First-principles data

H2* + Cl* → HCl* + H* step on the Al-terminated (100) facet of NiAl; harmonic transition-state theory on r²SCAN+rVV10//rev-vdW-DF2 (remark: the same calculation in rev-vdW-DF2 missed its lab check on barriers; only an estimate, as no saddle converged; a reactant or product has no intact minimum); base-10 logarithm of the per-site forward rate constant in s⁻¹ at 200 °C and unit coverages: -6.5; base-10 logarithm of the per-site forward rate constant in s⁻¹ at 300 °C and unit coverages: -3.7; base-10 logarithm of the per-site forward rate constant in s⁻¹ at 400 °C and unit coverages: -1.7